First-principles data

4H-CSi, vacancy–P defect pair (V_C–P_C), 4H polytype, charge -1, on the C site with 4 Si at 1.88 to 1.90 Å, atom: P with 4 Si at 2.15 to 2.28 Å, part of the defect by HSE06 ΔSCF on r²SCAN geometries (remark: such values missed their lab check, which had only other elements) → P 2p core-level binding energy shift relative to substitutional P on the Si site in charge state +1 -4.30 eV
α-quartz O2Si (P3_221), P–Mg defect pair (P_Si–Mg_Si), charge -1, atom: P with 4 O at 1.47 to 1.56 Å, part of the defect by r²SCAN ΔSCF (remark: such values missed their lab check, which had only other elements) → P 2p core-level binding energy shift relative to substitutional P on the Si site in charge state +1 -2.53 eV, P 2p initial-state CLS vs. P_Si (q = +1) -2.57 eV, final-state screening term in ΔE_B(P 2p) relative to P_Si(q = +1) 0.04 eV
zinc-blende GaP (F-43m), P self-interstitial, charge -1, atom: P with 1 P at 2.12 Å and 2 Ga at 2.25 to 2.29 Å, part of the defect by r²SCAN ΔSCF (remark: such values missed their lab check, which had only other elements) → binding-energy shift of the P 2p photoemission peak from its position in the defect-free material -1.36 eV, initial-state contribution to the P 2p core-level shift relative to the perfect crystal -1.33 eV, screening contribution to the P 2p binding-energy shift with respect to the pristine crystal -0.03 eV
beta-N4Si3, P–P defect pair (P_Si–P_Si), charge -2, atom: P with 4 N at 1.53 to 1.71 Å, part of the defect by PBEsol ΔSCF on r²SCAN geometries (remark: such values missed their lab check, which had only other elements) → P 2p core-level binding energy shift relative to substitutional P on the Si site in charge state +1 -2.22 eV
zinc-blende InP, Zr atom occupying an In lattice site, charge +1, atom: P with 1 Zr at 2.53 Å and 3 In at 2.60 Å, 2.5 Å from the defect by HSE06 ΔSCF on r²SCAN geometries (remark: such values missed their lab check, which had only other elements; one k-point can split like atoms by about 0.3 eV) → binding-energy shift of the P 2p photoemission peak from its position in the defect-free material 0.21 eV
wurtzite GaN (P6_3mc), N–P defect pair (N_i–P_N), charge -1, atom: P with 1 N at 1.69 Å and 3 Ga at 2.14 to 2.40 Å, part of the defect by r²SCAN ΔSCF (remark: such values missed their lab check, which had only other elements) → P 2p core-level binding energy shift relative to substitutional P on the Ga site in charge state +2 -6.61 eV, P 2p initial-state CLS vs. P_Ga (q = +2) -6.14 eV, final-state screening term in ΔE_B(P 2p) relative to P_Ga(q = +2) -0.47 eV